| Crystal | Case | Theory | Remark | Result |
|---|---|---|---|---|
| missing O atom near the interface of amorphous ZrO2 with amorphous Al2O3 | 5.7 Å into the amorphous ZrO2 from interface 1, at a site bonded to 3 Zr, Fermi level at the VBM of amorphous ZrO2, against O2 molecules | HISS | one site in one model; not checked against measurements | E_form(q = +1) 1.09 eV; E_form(q = 0) 6.24 eV |
| hydrogen interstitial (H_i) in the vicinity of the Si(001)–SiO2 interface (structural model 2) | 0.1 Å into the Si from interface 2, bonded to 2 Si at charge +1, bonded to 1 Si at charge -1, Fermi level at the VBM of Si, against H2 molecules | HISS | one site in one model; not checked against measurements | E_form(q = 0) 0.86 eV |
| CCHOH adsorbed on the Ru(0001) surface | - | RPBE//rev-vdW-DF2 | the same calculation in rev-vdW-DF2 missed its lab check | formation energy E_f with respect to gaseous CH4, H2O and H2 2.81 eV |
| SiCl2F on MnP-type RhSi(011), Si-terminated, in the b < a < c axis setting | - | optB88-vdW//rev-vdW-DF2 | the same calculation in rev-vdW-DF2 missed its lab check; some starts fell apart, so it may be short-lived | formation energy relative to HF(g), SiH4(g), HCl(g) and H2(g) -4.13 eV |
| Ir(CO) adsorbed on the Ir(211) surface | - | rev-vdW-DF2 | this method missed its lab check | E_f (vs. Ir(s), CH4(g), H2O(g), H2(g)) 0.85 eV |
| O_i in a melt-quenched a-InGaZnO4 model, dT/dt = -3 K/ps during the quench | at a site where it rests at charge 0 as a peroxide ion, with O bonded to Ga at 2.04 Å, Zn at 2.13 Å, In at 2.27 Å, and O bonded to In at 2.16 Å, In at 2.20 Å, Fermi level at the conduction band minimum, against ½O2 | HISS | a learned potential made the glass; not checked against measurements, and a related check on crystals missed; one site in one model | E_form, charge state -2 -1.85 eV |
| F on O's site in amorphous In-Zn oxide (In:Zn = 2:1) | mean over sites, Fermi level at the conduction band minimum, against ½F2 and ½O2 | DFT-r2SCAN | a learned potential made the glass; not checked against measurements; only 8 of 16 sites gave a value; the sites that gave a value needn't be typical; some sites trap no further electrons; some of its traps are shallow in r2SCAN, and may ionise in a larger cell | E_form, charge state -1 0.78 eV |
| self-trapped-hole peroxide state (q = +2) in a-In-Ga-Zn-O with In:Ga:Zn = 2:1:1 | on atoms within a few Å of an O site at the top of the valence band, originally bonded to Zn at 1.92 Å, In at 2.06 Å, In at 2.13 Å, Fermi level at the conduction band minimum, against the perfect film | DFT-r2SCAN | a learned potential made the glass; not checked against measurements, and a related check on crystals missed; one site in one model | E_form, charge state +2 2.43 eV |
| BH2 adsorbed on Cl-precovered Mo(110) with 5.3 Cl atoms per nm² | 1.12 nm² cell | optB88-vdW//rev-vdW-DF2 | the same calculation in rev-vdW-DF2 missed its lab check on clean surfaces; the layer rearranges into a higher form than its reference, and a lower one may exist | formation energy w.r.t. BH3(g) + H2(g) -1.95 eV; change in E_ads with respect to the pristine surface (positive = less strongly bound) 0.36 eV |
| F_O in amorphous In-Ga oxide (In:Ga = 2:1) | at an O site originally bonded to Ga at 1.85 Å, Ga at 1.87 Å, In at 2.30 Å, Fermi level at the conduction band minimum, against ½F2 and ½O2 | HSE06 (relaxed in HSE06) | a learned potential made the glass; not checked against measurements; one site in one model; may include the glass's own relaxation; the glass itself moved as HSE06 relaxed it | E_form, charge state +1 -0.98 eV; E_form, charge state -1 1.46 eV |
| CH2CN adsorbed on the Co(0001) surface | - | rev-vdW-DF2 | this method missed its lab check | formation energy E_f with respect to gaseous CH4, NH3 and H2 2.56 eV |
| NCHO adsorbed on the Cu(111) surface | - | optB88-vdW//rev-vdW-DF2 | the same calculation in rev-vdW-DF2 missed its lab check | formation energy relative to NH3(g), CH4(g), H2O(g) and H2(g) 2.31 eV |
| Al(hfac) adsorbed on Rh(211) | hfac: hexafluoroacetylacetonate | RPBE//rev-vdW-DF2 | the same calculation in rev-vdW-DF2 missed its lab check | E_f [Al(s)/H2O(g)/CH4(g)/HF(g)/H2(g) references] 8.28 eV |
| Cl_O in amorphous In-Ga oxide (In:Ga = 1:1) | at an O site originally bonded to Ga at 1.84 Å, Ga at 1.84 Å, In at 2.18 Å, Fermi level at the conduction band minimum, against ½Cl2 and ½O2 | DFT-r2SCAN | a learned potential made the glass; not checked against measurements; one site in one model; the ion has left its site, so it's more like an interstitial near a neutral vacancy | E_form, charge state -1 3.57 eV |
| N(CH3)2 on Si-terminated NbSi2(10-12) | - | RPBE//rev-vdW-DF2 | the same calculation in rev-vdW-DF2 missed its lab check | formation energy E_f with respect to gaseous CH4, NH3 and H2 1.75 eV |
| SiHCH3 adsorbed on Si/Ti-terminated C54-TiSi2(131) (axes a < b < c) | - | RPBE//rev-vdW-DF2 | the same calculation in rev-vdW-DF2 missed its lab check | formation energy E_f with respect to gaseous CH4, SiH4 and H2 -0.48 eV |
| Ta(HN(CH3)2)(NH) adsorbed on N-terminated ε-TaN(10-11) | - | r²SCAN+rVV10//rev-vdW-DF2 | the same calculation in rev-vdW-DF2 missed its lab check | E_f (vs. Ta(s), CH4(g), NH3(g), H2(g)) -0.31 eV |
| adsorbed Ir(CO)3 on Al/Ir-terminated IrAl(110) | - | optB88-vdW//rev-vdW-DF2 | the same calculation in rev-vdW-DF2 missed its lab check | E_f (vs. Ir(s), CH4(g), H2O(g), H2(g)) 3.46 eV |
| Rh(CH3CH(CH2)CH3)(PF3)2 adsorbed on RhAl(110) terminated by both Al and Rh atoms | - | r²SCAN+rVV10//rev-vdW-DF2 | the same calculation in rev-vdW-DF2 missed its lab check | E_f [Rh(s)/CH4(g)/HF(g)/PH3(g)/H2(g) references] -3.01 eV |
| atomic H adsorbed on Si-terminated tetragonal MoSi2(112) precovered with 9.7 H per nm² | 1.24 nm² cell | r²SCAN+rVV10//rev-vdW-DF2 | the same calculation in rev-vdW-DF2 missed its lab check on clean surfaces; the surface itself rearranges | formation energy w.r.t. H2 gas -0.05 eV; change in E_ads with respect to the pristine surface (positive = less strongly bound) 0.57 eV |
| V_O+H complex in a-GaZnO with Ga:Zn = 1:5 | mean over 5 sites with 4 Zn around the site, Fermi level at the conduction band minimum, against ½O2 and ½H2 | DFT-HSE06 | a learned potential made the glass; not checked against measurements; some of its traps are shallow in r2SCAN, and may ionise in a larger cell | E_form, charge state -1 4.15 eV |
| interstitial H near the interface of pseudomorphic Ge on Si(001) | 2.7 Å into the Si from interface 1, bonded to 1 Ge + 1 Si at charge +1, bonded to 1 Si at charge -1, Fermi level at the VBM of Ge, against H2 molecules | DFT-HSE06 | one site in one model; not checked against measurements | E_form(q = 0) 1.83 eV; E_form(q = -1) 1.31 eV |
| O interstitial in amorphous In-Ga-Zn-O (In:Ga:Zn = 1:4:1) | at a site where it rests at charge 0 as a peroxide ion, with O bonded to In at 2.19 Å, In at 2.19 Å, and O bonded to Ga at 1.87 Å, In at 2.27 Å, Fermi level at the conduction band minimum, against ½O2 | HSE06 (relaxed in HSE06) | a learned potential made the glass; not checked against measurements, and a related check on crystals missed; one site in one model; includes a lasting rearrangement of the glass; a lower form of another sort isn't counted | E_form, charge state -1 -0.60 eV |
| O at an interstitial site in amorphous In-Ga oxide (In:Ga = 1:5 at. ratio) | at a site where it rests at charge 0 as a peroxide ion, with O bonded to Ga at 1.88 Å, In at 2.13 Å, and O bonded to Ga at 1.96 Å, Ga at 1.98 Å, Fermi level at the conduction band minimum, against ½O2 | DD-PBE0 | a learned potential made the glass; not checked against measurements, and a related check on crystals missed; a single hole may be bound too weakly; one site in one model | E_form, charge state -1 -0.74 eV |
| cyclo[CCHCHCHCH] adsorbed on Al/Ni-terminated NiAl(110) precovered with 12.8 Al per nm² | 0.94 nm² cell | optB88-vdW//rev-vdW-DF2 | the same calculation in rev-vdW-DF2 missed its lab check on clean surfaces | formation energy w.r.t. CH4(g) + H2(g) 5.71 eV; change in E_ads with respect to the pristine surface (positive = less strongly bound) -0.30 eV |
| In_Al defect near the interface between amorphous Al2O3 and the amorphous InGaZnO4 beneath it | 0.2 Å into the amorphous InGaZnO4 from interface 1, at a site bonded to 5 O, Fermi level at the VBM of amorphous InGaZnO4, against tetragonal In and fcc Al | HISS | one site in one model; a hybrid's energy for a metal is a doubtful reference; not checked against measurements | E_form(q = +2) 1.28 eV; E_form(q = +1) 3.65 eV; E_form(q = 0) 4.97 eV |
| interstitial O in amorphous In-Ga-Zn oxide (In:Ga:Zn = 5:1:6) | at a site where it rests at charge 0 as a peroxide ion, with O bonded to Ga at 1.88 Å, In at 2.37 Å, and O bonded to Zn at 2.01 Å, Zn at 2.12 Å, In at 2.36 Å, Fermi level at the conduction band minimum, against ½O2 | HISS | a learned potential made the glass; not checked against measurements, and a related check on crystals missed; one site in one model | E_form, charge state 0 1.41 eV |
| interstitial O near the interface of amorphous SiO2 on amorphous InGaZnO4 | 2.9 Å into the amorphous InGaZnO4 from interface 2, bonded to 2 O + 1 Zn at charge +2, bonded to 1 In + 1 Si + 2 Zn at charge -2, Fermi level at the VBM of amorphous InGaZnO4, against O2 molecules | DFT-r2SCAN | one site in one model; includes a wider rearrangement of the stack; not converged with the cell's size; an unsure charge correction; its depth differs with its charge; not checked against measurements | E_form(q = -2) 2.55 eV |
| Cl on O's site in amorphous In-Ga-Zn oxide (In:Ga:Zn = 1:2:1) | at an O site originally bonded to Zn at 1.99 Å, In at 2.16 Å, Ga at 2.18 Å, In at 2.23 Å, Fermi level at the conduction band minimum, against ½Cl2 and ½O2 | DD-PBE0 | a learned potential made the glass; not checked against measurements; one site in one model | E_form, charge state +1 2.40 eV |
| an O vacancy near the interface of SiO2 on the polar faces of GaN | 1.4 Å into the amorphous SiO2 from interface 2, the N face, (000-1), of GaN against SiO2, at a site bonded to 2 Si, Fermi level at the VBM of GaN, against O2 molecules | DFT-r2SCAN | one site in one model; includes a wider rearrangement of the stack; not converged with the cell's size; not checked against measurements | E_form(q = +2) 1.24 eV |
| interstitial H near the interface of amorphous HfO2 on monolayer WSe2 | 0.4 Å into the monolayer WSe2 from interface 1, bonded to 1 O at charge +1, bonded to 1 Hf at charge -1, Fermi level at the VBM of monolayer WSe2, against H2 molecules | HISS | one site in one model; its depth differs with its charge; not checked against measurements | E_form(q = +1) -0.87 eV; E_form(q = -1) 1.91 eV |
| self-trapped holes (peroxide, charge state +2) in amorphous In-Zn-O (In:Zn = 1:1) | on atoms within a few Å of an O site at the top of the valence band, originally bonded to Zn at 1.95 Å, Zn at 1.97 Å, Zn at 2.00 Å, In at 2.23 Å, Fermi level at the conduction band minimum, against the perfect film | DD-PBE0 | a learned potential made the glass; not checked against measurements, and a related check on crystals missed; one site in one model | E_form, charge state +2 3.43 eV |